[DFT (PBEsol)] SrIr2Si2 in I4/mmm: electronic density of states near the Fermi level (within about 0.2 eV) = 0.280 states/eV per atom, Hill-averaged shear modulus GH = 94.24 GPa, Young's modulus E in the Hill approximation = 226.8 GPa, elastic constant C11 = 287.3 GPa, elastic constant C12 = 110.3 GPa, elastic constant C13 = 64.26 GPa
[r2SCAN+SOC] Ta4SnC2As in P-6m2: electronic density of states near the Fermi level (within about 0.2 eV) = 0.350 states/eV per atom
[mBEEF] Cu2Sb2S5 in C2/m: electronic density of states near the Fermi level (within about 0.2 eV) = 0.568 states/eV per atom
[SG4] LaCu2 in I4_1/amd, (110) face, thickness t = 12.7 Å: electronic density of states near the Fermi level (within about 0.2 eV) = 0.712 states/eV per atom
[r2SCAN meta-GGA] Sc2PdSi2, (100) slab, ≈13-Å-thick layer with the outermost Sc substituted by Mg, indices in the ordered crystal's lattice basis: electronic density of states near the Fermi level (within about 0.2 eV) = 0.505 states/eV per atom
[MGGAC] Ti2In in P6_3/mmc, (11-20) face, thickness t = 9.4 Å: electronic density of states near the Fermi level (within about 0.2 eV) = 1.271 states/eV per atom
[r2SCAN+rVV10] IrNi in R-3m, (10-10) face, thickness t = 5.3 Å: electronic density of states near the Fermi level (within about 0.2 eV) = 1.228 states/eV per atom, spin polarisation near the Fermi level = -27.67 %, largest local spin magnetic moment μ_spin = 0.977 μ_B
[HISS] FePt4 in I4/m, (110) face, thickness t = 8.7 Å (remark: doubtful: the cells may be in different spin or electronic states, so their differences needn't come from the stated change): electronic density of states near the Fermi level (within about 0.2 eV) = 0.455 states/eV per atom, spin polarisation near the Fermi level = -40.92 %, largest local spin magnetic moment μ_spin = 3.619 μ_B
[r2SCAN meta-GGA] HfZrAg in P4/mmm, (110) face, thickness t = 6.8 Å: electronic density of states near the Fermi level (within about 0.2 eV) = 1.409 states/eV per atom
[r2SCAN+SOC] Ti6In2N in Fm-3m, (111) face, thickness t = 4.8 Å: electronic density of states near the Fermi level (within about 0.2 eV) = 1.816 states/eV per atom
[DFT-LDA] TiMoSe4 in Cm: electronic density of states near the Fermi level (within about 0.2 eV) = 0.632 states/eV per atom, Hill-averaged shear modulus GH = 29.87 GPa, Young's modulus E in the Hill approximation = 75.80 GPa, Poisson's ratio (Voigt–Reuss–Hill average) = 0.269
[r2SCAN meta-GGA] HfNbPd in P4/nmm, (100) face, thickness t = 8.5 Å: electronic density of states near the Fermi level (within about 0.2 eV) = 0.772 states/eV per atom
[DFT (PBEsol)] YScPt in P-62m: electronic density of states near the Fermi level (within about 0.2 eV) = 1.054 states/eV per atom, Hill-averaged shear modulus GH = 25.88 GPa, Young's modulus E in the Hill approximation = 71.26 GPa, elastic constant C11 = 133.1 GPa, elastic constant C12 = 91.79 GPa, elastic constant C13 = 69.85 GPa
[r2SCAN meta-GGA] Ta2Pd3 in I4/mmm, (110) face, thickness t = 6.0 Å: electronic density of states near the Fermi level (within about 0.2 eV) = 0.786 states/eV per atom
[OFR2] Ba4Sr2Ca3 in C2/m: electronic density of states near the Fermi level (within about 0.2 eV) = 1.598 states/eV per atom
[r2SCAN+SOC] Hf2Ti4In2C in I4/mmm, (101) surface, 9.8 Å film: electronic density of states near the Fermi level (within about 0.2 eV) = 1.129 states/eV per atom